bare Mo(110), trimethylaluminium adsorbed, 1.12 nm² cell | optB88-vdW//r2SCAN+rVV10 (remark: not checked against measurements; a lower, reacted state exists) | molecular adsorption energy (negative if bound): -1.76 eV
gas-phase dissociation Mg(tBu)Cl⁻ → MgCl + tBu⁻ | ωB97M-V//ωB97X-D3(BJ) (remark: not checked against measurements) | dissociation energy at 0 K: 2.84 eV